DFT results

formula; case; theory; r(Si-F) (center to ligand) [Å]; Si–I distance [Å]; angle subtended at Si by two F atoms [degrees]; angle subtended at Si by F and I [degrees]
gaseous SiF2I⁺; singlet, cation of: difluoroiodosilyl radical; ωB97X-D3(BJ); 1.540; 2.275; 113; 123